{"compound": "SnSi5C6", "space_group": "R3", "system": "Bi substituting for Sn, 1 in 4", "method": "PET-OMat-S+D3(BJ) (machine-learned potential)", "substitution energy [eV]": 2.27}